First-principles data

Formula; Symmetry; Theory; Result; lab value
rhombohedral ordered GeTe0.5Se0.5; R3m, no. 160; r2SCAN+rVV10; "volumetric mass density 5.84 g/cc; cohesive energy per atom 3.43 eV per atom"; -
rhombohedral RbPCl6; R-3m, no. 166; r2SCAN+rVV10; "volumetric mass density 2.69 g/cc; energy relative to competing phases 35 meV/atom; cohesive energy per atom 2.67 eV per atom"; -
Sr2NI; R-3m; r2SCAN+rVV10; "volumetric mass density 4.94 g/cc; energy relative to competing phases -82 meV/atom; cohesive energy per atom 3.88 eV per atom"; -
hexagonal NaTl6; P-6m2, no. 187; r2SCAN; "volumetric mass density 9.54 g/cc; energy relative to competing phases 63 meV/atom; cohesive energy per atom 1.93 eV per atom; N(E_F) 0.49 per eV per atom"; -
hexagonal Tl3OBr; P6_3/mmc, no. 194; r2SCAN+rVV10; "volumetric mass density 8.88 g/cc; energy relative to competing phases 9 meV/atom; cohesive energy per atom 3.06 eV per atom"; -
half-Heusler LiMgN; -; r2SCAN; "volumetric mass density 2.46 g/cc; cohesive energy per atom 3.47 eV per atom"; LiMgN (antifluorite type): density 2.41 g/cm³
Hf3TaC4; Pm-3m; r2SCAN; "volumetric mass density 13.13 g/cc; cohesive energy per atom 8.19 eV per atom; N(E_F) 0.18 per eV per atom"; -
tetragonal Mg2TiNiH6; P4/mmm, no. 123; r2SCAN+rVV10; "volumetric mass density 3.35 g/cc; energy relative to competing phases 101 meV/atom; cohesive energy per atom 3.03 eV per atom; N(E_F) 0.16 per eV per atom"; -
rhombohedral NaZrS2; R-3m, no. 166; r2SCAN+rVV10; "volumetric mass density 3.79 g/cc; energy relative to competing phases 10 meV/atom; cohesive energy per atom 5.08 eV per atom; N(E_F) 0.36 per eV per atom"; -
LuPt2Ga2; I4/mmm; r2SCAN; "volumetric mass density 12.99 g/cc; energy relative to competing phases 89 meV/atom; cohesive energy per atom 5.23 eV per atom; N(E_F) 0.49 per eV per atom"; -
orthorhombic BaPt; Cmcm, no. 63; r2SCAN+rVV10; "volumetric mass density 9.56 g/cc; energy relative to competing phases 44 meV/atom; cohesive energy per atom 4.98 eV per atom; N(E_F) 0.09 per eV per atom"; -
tetragonal LiMnS2; P4/mmm, no. 123; r2SCAN; "volumetric mass density 3.35 g/cc; energy relative to competing phases 116 meV/atom; cohesive energy per atom 3.73 eV per atom; N(E_F) 0.32 per eV per atom"; -
tetragonal TaGeSb; P4/nmm, no. 129; r2SCAN; "volumetric mass density 10.90 g/cc; cohesive energy per atom 5.00 eV per atom; N(E_F) 0.286 per eV per atom"; -
orthorhombic Zn2AlPS2; Imm2, no. 44; r2SCAN+rVV10; "volumetric mass density 3.56 g/cc; energy relative to competing phases -2 meV/atom; cohesive energy per atom 3.70 eV per atom"; -
Li2GeTe2; Pmn21; r2SCAN+rVV10; "volumetric mass density 4.79 g/cc; energy relative to competing phases 79 meV/atom; cohesive energy per atom 3.12 eV per atom"; -
Sc3Mg; Pm-3m; r2SCAN; "volumetric mass density 2.70 g/cc; energy relative to competing phases 58 meV/atom; cohesive energy per atom 3.41 eV per atom; N(E_F) 0.95 per eV per atom"; -
tetragonal Ti2TaCu2; I4/mmm, no. 139; r2SCAN+rVV10; "volumetric mass density 9.07 g/cc; energy relative to competing phases 45 meV/atom; cohesive energy per atom 5.36 eV per atom; N(E_F) 0.88 per eV per atom"; -
trigonal LiYMo3O8; P3m1, no. 156; LDA; volumetric mass density 5.88 g/cc; density 5.72 g/cm³ (powder)
monoclinic K2LaYO4; C2/m, no. 12; r2SCAN; "volumetric mass density 4.44 g/cc; energy relative to competing phases 16 meV/atom; cohesive energy per atom 5.56 eV per atom"; -
tetragonal AcTc2Si2; I4/mmm, no. 139; PBE; "volumetric mass density 8.15 g/cc; energy relative to competing phases -73 meV/atom; cohesive energy per atom 5.84 eV per atom; N(E_F) 1.14 per eV per atom"; -
tetragonal FeGa2Te4; I-4, no. 82; r2SCAN+rVV10; "volumetric mass density 5.56 g/cc; energy relative to competing phases 32 meV/atom; cohesive energy per atom 3.27 eV per atom"; -
hexagonal HfBr3; P6_3/mcm, no. 193; r2SCAN+rVV10; volumetric mass density 5.82 g/cc; -
Y2RhH2; I4/mmm; PBEsol; "volumetric mass density 6.45 g/cc; N(E_F) 0.33 per eV per atom"; -
rhombohedral Cs3PO4; R3, no. 146; r2SCAN; "volumetric mass density 4.55 g/cc; cohesive energy per atom 4.32 eV per atom"; -